We ran r2SCAN+rVV10 on C2H6N6 (space group P21/c, No. 14) and found that its mean Bader charge (C) is 0.98 e, its mean Bader charge (H) is 0.26 e and its mean Bader charge (N) is -0.59 e. When Zr8Al2C3N3 (space group P-3m1, No. 164) is calculated with r2SCAN, the states at the Fermi level is 0.28 per eV per atom.